Computed values

RPBE gives rhombohedral Li2TaSbO6 (space group R3, no. 146) a calculated smallest direct gap of 3.263 eV.

PBE gives rhombohedral ordered RuGe0.25Si0.75 (space group R3, no. 146) (lattice fixed to that of Fe4GeSi3) (remark: doubtful: the gap is so narrow that the bands may be crossed or inverted) a calculated smallest direct gap of 0.238 eV.